chalcopyrite AlAgSe2, under biaxial strain of +1.5% in the (110) plane by PET-MAD-S 1.6 (machine-learned potential) => strain energy 3.018 meV per atom, mean biaxial stress (tension positive) 1.300 GPa
potassium silver selenide K5AgSe3 (space group #189), under biaxial strain of -1.5% in the (0001) plane by PBE+D3(BJ) => strain energy 2.995 meV per atom, mean biaxial stress (tension positive) -0.956 GPa
tetragonal PbTiO3 (space group P4mm), +0.8% uniaxial strain along [110] by PET-OMat-S (machine-learned potential) (remark: doubtful: it relaxed to a cell whose proportions differ from the given one's by over 8%) => strain energy 0.424 meV per atom, tension-positive uniaxial stress 1.267 GPa
tetragonal SrTiO3 (space group I4/mcm), -1% uniaxial strain along [001] by rigid-ion Morse (force field) (remark: doubtful) => strain energy 0.679 meV per atom, tension-positive uniaxial stress -1.811 GPa
Ga6AsN5 (space group P31m), +2.4% biaxial strain in the (0001) plane by GFN1-xTB (tight binding) => strain energy 9.144 meV per atom, mean biaxial stress (tension positive) 4.088 GPa
Li3AsO4 (space group #31), (001) biaxial strain, ε∥ = +1.5%, ε⊥ = 0 by PET-OMAD-S (machine-learned potential) => strain energy 2.332 meV per atom, mean biaxial stress (tension positive) 2.278 GPa
intermetallic Ti2Ga (space group #194), [11-20] axis strained uniaxially by +2% by PET-OMat-S (machine-learned potential) => strain energy 3.030 meV per atom, tension-positive uniaxial stress 2.998 GPa
BiSbSeTe2, sheet, +1% in-plane biaxial strain by PET-OMAD-S (machine-learned potential) => strain energy 1.191 meV per atom, mean in-plane stress (σxx + σyy)/2 (negative in compression) 0.608 N/m
In4Te2SeS (space group #42), under biaxial strain of +2% in the (010) plane by LDA => strain energy 4.636 meV per atom, mean biaxial stress (tension positive) 1.302 GPa
layered α-AlLiO2, (0001) biaxial strain, ε∥ = +2.4%, ε⊥ = 0 by PET-MAD-S 1.6 (machine-learned potential) => strain energy 13.79 meV per atom, mean biaxial stress (tension positive) 11.00 GPa
rutile-type CrO2, under biaxial strain of -0.8% in the (110) plane by PET-OMat-S (machine-learned potential) => strain energy 2.110 meV per atom, mean biaxial stress (tension positive) -4.277 GPa
intermetallic RuIrCo (space group #156), under biaxial strain of -1.5% in the (0001) plane by SevenNet-l3i5 (machine-learned potential) => strain energy 14.54 meV per atom, mean biaxial stress (tension positive) -12.34 GPa
Cd4SSe2Te (space group Pm), +2.25% biaxial strain in the (010) plane, other dimensions held by PBEsol (remark: doubtful) => strain energy 9.668 meV per atom
NaNO2 (space group Imm2), +1.5% shear strain between [001] and [100] by PBEsol => strain energy 0.048 meV per atom, τ_shear 0.075 GPa
SnGe3Si2N8 (space group Pm), +1.5% uniaxial strain along [100] by MACE-MPA-0 (machine-learned potential) => strain energy 1.226 meV per atom, tension-positive uniaxial stress 2.222 GPa
intermetallic AuCuSn2 (space group #12), [001] axis strained uniaxially by -3% by SCAN (remark: doubtful) => strain energy 10.63 meV per atom